First-principles data

According to r²SCAN+rVV10, cubic cesium tin(IV) bromide has a ΔE for Br(s) release of 1.11 eV/atom and a mass of bromine liberated in step 1 relative to initial sample mass of 18.5 %.

According to r²SCAN+rVV10, vacancy-ordered double perovskite cesium zirconium bromide has a ΔE for Br(s) release of 2.24 eV/atom and a mass of bromine liberated in step 1 relative to initial sample mass of 28.7 %.

At the r²SCAN+rVV10 level, Hf2Br6Cl [C2] (remark: the crystal is unstable) shows a ΔE for Br(s) release of 1.76 eV/atom.

At the r²SCAN+rVV10 level, Tl2HfBr6 [P21/c] shows a ΔE for Br(s) release of 2.01 eV/atom and a mass of bromine liberated in step 1 relative to initial sample mass of 37.5 %.